| Formula | Space group | Method | Enthalpy of formation [eV per atom] | expt. |
|---|---|---|---|---|
| rhombohedral Be2AlB2 | R-3m, No. 166 | r²SCAN | 0.10 | - |
| tetragonal Ba2CrS3 | P4/nmm, No. 129 | r²SCAN | -1.91 | - |
| orthorhombic perovskite barium uranate(IV) | - | r²SCAN | -3.41 | BaUO3 (perovskite): formation enthalpy = -1690 kJ/mol (298 K) |
| Ba2N2(CN2) | P2/c | r2SCANh | -0.80 | - |